Calculated properties

## Ba2SrMgTe4 (space group P2/m)
r²SCAN results
remark: doubtful
electron effective mass: 0.40 electron masses

## FeAsP (space group P2/m)
SCAN+rVV10 results
electron effective mass: 1.17 electron masses

## Al6P4SbAs (space group C222)
PBEsol+D3(BJ) results
remark: doubtful
electron effective mass: 0.29 electron masses

## AlB4N5 (space group I-4), uniaxially strained by +3% along [001]
r²SCAN results
electron effective mass: 0.41 electron masses

## C24F16N2 (space group P21/c)
r²SCAN+rVV10 results
electron effective mass: 6.23 electron masses

## ordered RbTa0.75Nb0.25O3 (space group Im-3m)
r²SCAN results
electron effective mass: 0.43 electron masses

## ZnHfS3 (space group R-3), under 6 GPa
mBJ results
remark: doubtful
electron effective mass: 0.84 electron masses

## Ga4SiC4 (space group P6_3mc), under biaxial strain of +1.5% in the (0001) plane, other dimensions fixed
GLLB-SC results
electron effective mass: 0.27 electron masses

## CuCN (copper cyanide) (space group P6mm), constrained to the AuCN lattice
r²SCAN results
electron effective mass: 0.49 electron masses

## Mo2VReTe8 (space group Imm2), (010) biaxial strain, ε = +1%
rev-vdW-DF2 results
electron effective mass: 1.06 electron masses

## Hf2GeSiO8 (space group I-4), +1.5% biaxial strain in the (001) plane, other dimensions held
SCAN results
electron effective mass: 1.38 electron masses

## ordered In0.4Al0.6As0.8Sb0.2 (space group Imm2), constrained to the Ga2Al3As4Sb lattice
r²SCAN results
electron effective mass: 0.28 electron masses

## VF5 (vanadium(V) fluoride) (space group P4/n)
r²SCAN+D3(BJ) results
remark: doubtful
electron effective mass: 9.06 electron masses

## Ag2SnCl6 (space group R-3), (0001) biaxial strain, ε = -1%
rev-vdW-DF2 results
electron effective mass: 0.52 electron masses

## C16H6S6 (space group C2/c), under 1.5 GPa
rVV10 results
remark: doubtful
electron effective mass: 2.37 electron masses

## Ba3Hf2S7 (space group I4/mmm), +1.2% shear strain between [110] and [001]
MS1 results
electron effective mass: 0.27 electron masses

## Ca2ScAgS4 (space group P2/m)
r²SCAN results
remark: doubtful
electron effective mass: 0.57 electron masses

## C8H6S2 (space group P2_1/c)
r²SCAN+D4 results
remark: doubtful: the k-points may have missed a band edge, or a crossing of bands
electron effective mass: 2.86 electron masses

## SrCaS2O8 (space group R-3), +0.8% uniaxial strain along [0001]
HSE06 results
electron effective mass: 0.48 electron masses

## Mg6SnO8 (space group Fm-3m), under biaxial strain of +1.5% in the (001) plane, other dimensions fixed
HSE06 results
electron effective mass: 0.34 electron masses

## C10H2I2O2S2 (space group P2_1/c), under 3 GPa
rVV10 results
remark: doubtful: two programs disagree under rVV10
electron effective mass: 2.36 electron masses

## alpha-quartz germanium oxide, uniaxially strained by -0.75% along [1-100]
PBEsol results
electron effective mass: 0.40 electron masses

## MgLi2SiSe4 (space group I-42m)
OFR2 results
electron effective mass: 0.27 electron masses

## C4S6 (space group P2_1/c), under 6 GPa
r²SCAN+D4 results
electron effective mass: 0.89 electron masses

## Ga2Se2Te (space group I4_1md), under biaxial strain of +1.5% in the (001) plane, other dimensions fixed
HSE06 results
electron effective mass: 0.19 electron masses

## Pb3STe2 (space group P3m1)
PBEsol results
electron effective mass: 0.33 electron masses

## LiHfRhGe (space group F-43m)
HSE06 results
electron effective mass: 0.57 electron masses

## BiNbO4 (bismuth orthoniobate) (space group Cmc2_1), uniaxially strained by -1% along [010]
LAK results
remark: doubtful: the result may have an error that comes from the set-up or the analysis
electron effective mass: 0.90 electron masses

## Mg4CdHgS6 (space group P1)
BLYP+D3 results
electron effective mass: 0.24 electron masses

## Ta2O5 (tantalum(V) oxide) (space group Pbam), uniaxially strained by -1% along [100]
r²SCAN results
electron effective mass: 0.73 electron masses

## In2Ga2AlSb5 (space group C222)
r²SCAN results
electron effective mass: 0.03 electron masses

## ZnTe (space group P6422), at 8 GPa
r²SCAN results
electron effective mass: 0.24 electron masses
lab value: ZnTe (phase not stated) at ambient pressure: electron mass 0.122 m_e (3.5 K, cyclotron resonance)